DFT results

| Formula | Symmetry | Method | Result |
|---|---|---|---|
| Co₂YLaO₆ | Pmc2₁, orthorhombic | r²SCAN+U | field gradient Vzz (Co) -0.61 ×10²¹ V/m²; field gradient's asymmetry (Co) 0.70; quadrupole coupling size (Co) 6.22 MHz; highest NQR line (Co) 1.26 MHz |
| cherepanovite (RhAs) | - | DFT (r2SCAN) | field gradient Vzz (Rh) -1.18 ×10²¹ V/m²; field gradient's asymmetry (Rh) 0.21; field gradient Vzz (As) 9.14 ×10²¹ V/m²; field gradient's asymmetry (As) 0.93; quadrupole coupling size (As) 68.7 MHz; highest NQR line (As) 39.0 MHz |